Br on the P site in Al$_3$InP$_4$ (space group P-43m, #215) (atomically ordered alloy) was studied in r²SCAN, where its distance from the Br atom to its nearest neighbour, Al (charge +2) equals 2.70 Å, its displacement of the Br atom from the lattice site (charge +2) equals 0.01 Å, its distance from the Br atom to its nearest neighbour, Al (charge 0) equals 2.44 Å and its displacement of the Br atom from the lattice site (charge 0) equals 0.94 Å.